Formula, Symmetry, Case, Method, Defect formation energy [eV]
ordered CsCl0.5I0.5, "R-3m, No. 166", "neutral Cl interstitial, 28-atom simulation cell, with respect to the elemental phases", DFT-LDA, 0.20